First-principles data

Compound; System; Method; Remark; Result
missing O atom near the interface of an Al2O3 film on Al0.25Ga0.75N(0001); Al0.25Ga0.75N(000-1)/a-Al2O3, N face, interface 2, 1.1 Å into a-Al2O3, site coordinated by 3 Al; DFT-HSE06; "one site in one model; one charge is only metastable; the glass itself may hold the carrier; the defect moves or rebonds away from this site; this method missed its lab check"; "ET,vert(-1→0) − EV(Al0.25Ga0.75N) 3.26 eV; ionic relaxation energy in charge state 0 after a vertical transition from charge state -1 0.73 eV; ΔQ (0/-1) 2.5 amu^½ Å"
N vacancy near the interface of a Si3N4 layer on the polar faces of Al0.25Ga0.75N; Al0.25Ga0.75N(000-1)/a-Si3N4, N face, interface 2, 3.7 Å into a-Si3N4, site coordinated by 3 Si; DFT-HSE06; "one site in one model; includes a wider rearrangement of the stack; the carrier is trapped on other atoms nearby; not converged with the cell's size; this method missed its lab check; includes rebonding"; "ET,vert(0→-1) − EV(Al0.25Ga0.75N) 3.22 eV; ionic relaxation energy in charge state -1 after a vertical transition from charge state 0 1.28 eV; ΔQ (0/-1) 3.2 amu^½ Å"